Calculated properties

r²SCAN predicts that Heusler Au2TiIn has a net moment of 0.0 μB per atom.